Calculated properties

Formula	Space group	Theory	Elastic constant (C44) [GPa]	Elastic constant (C55) [GPa]	Elastic constant (C66) [GPa]	Elastic constant (C15) [GPa]	Elastic constant (C25) [GPa]	Elastic constant (C35) [GPa]
NaYP2O7	P21, monoclinic	r2SCAN meta-GGA	14.7	20.6	47.3	-10.3	-4.4	-14.2